Simulation summary

In2O3 (Ia-3) with S on 4.17% of the O sites (1.9×10²¹ cm⁻³), periodic array of neutral dopants, at the undoped r2SCAN lattice, site symmetry 1 | r2SCAN (remark: not checked against measurements) | mean nearest-neighbor distance of S 2.422 Å | shortest nearest-neighbor distance of S 2.347 Å | longest nearest-neighbor distance of S 2.493 Å | displacement of S from the lattice site 0.21 Å | mean nearest-neighbor distance of the replaced atom in the undoped host 2.188 Å